Simulation summary

MAX-phase V2GaC
functional: vdW-DF3-opt1
DOS within ~0.2 eV of E_F: 0.577 states/eV per atom

C15 NbCo2, +3% uniaxial strain along [001]
functional: WC
DOS within ~0.2 eV of E_F: 1.609 states/eV per atom

CoAg5 in Cmmm
functional: DFT-LDA
remark: not the ground state
DOS within ~0.2 eV of E_F: 1.117 states/eV per atom
spin polarization around the Fermi energy: -76.15 %
largest on-site spin moment: 1.642 Bohr magnetons

ZrTi2VC4 in C2/m, -3.6% biaxial strain in the (001) plane
functional: AM05
remark: doubtful: the average over energy may be far from the value at the Fermi level itself, and can even change the other way
DOS within ~0.2 eV of E_F: 0.292 states/eV per atom

Cr3Ge in Pm-3n
functional: DFT-LDA
DOS within ~0.2 eV of E_F: 0.754 states/eV per atom

La2Ni3ZnSb4 in P-4m2
functional: r2SCAN meta-GGA
remark: doubtful: the average over energy may be far from the value at the Fermi level itself, and can even change the other way
DOS within ~0.2 eV of E_F: 0.369 states/eV per atom

AsS2 in P63/mmc
functional: DFT-LDA
DOS within ~0.2 eV of E_F: 0.570 states/eV per atom

PdNiPtSi2 in Pmc21, +2.4% biaxial strain in the (100) plane
functional: HSE06 hybrid DFT
DOS within ~0.2 eV of E_F: 0.115 states/eV per atom
energy difference ΔE with respect to the unstrained lattice: 10.31 meV/atom
mean in-plane stress σ_∥ (positive = tensile): 4.933 GPa